{"compound": "α-cristobalite SiO2(101) with 4.9 F per nm²", "system": "etch step (*O)2SiF2 + Cl2(g) → (*O)SiClF2 + *OCl (Cl2 breaking the Si-O back bond; once the site has reacted with 1 HF), 1.63 nm² cell", "method": "transition-state theory on HSE06-D3(BJ)//r2SCAN+rVV10 with a ωB97M-V cluster correction", "remark": "r2SCAN+rVV10 missed its lab check on barriers; a higher saddle may lie on the way; a lower path may exist; this method's largest rise lies between other states", "log10 of the rate of crossing the barrier in s⁻¹ (from the gas at 1 Torr, per free site, 25 °C)": -50.4, "log10 of the rate of crossing the barrier in s⁻¹ (from the gas at 1 Torr, per free site, 250 °C)": -27.9, "log10 of the rate of crossing the barrier in s⁻¹ (from the gas at 1 Torr, per free site, 600 °C)": -15.8, "log10 of the rate constant of crossing the barrier in s⁻¹ (from the adsorbed state, 25 °C)": -44.9, "log10 of the rate constant of crossing the barrier in s⁻¹ (from the adsorbed state, 250 °C)": -20.8, "log10 of the rate constant of crossing the barrier in s⁻¹ (from the adsorbed state, 600 °C)": -8.1}